Calculated properties

[r2SCAN] added Sc atom in organosilicate glass (SiCOH), methyl-to-silicon ratio 2:3, charge +2 e, most stable site in each amorphous cell, cell-averaged (remark: this method missed its lab check; the glass is a bond-switching model): nearest-neighbor distance of Sc = 2.21 Å
[PBEsol] elemental tantalum in Im-3m, no. 229, substitutional Sc (Ta site) at the 1/2⟨111⟩ dislocation of edge character, slip vector 1/2⟨111⟩ on (110), line sense along ⟨112⟩, one defect per 8.0 Å of dislocation length: dNN(Sc) at the dislocation core = 2.88 Å, Löwdin atomic charge of Sc at the dislocation core = 0.37 e, distance of the lowest-energy site from the dislocation core centre = 1.9 Å, excess Voronoi cell volume at its preferred segregation site in the solute-free core = 11.4 %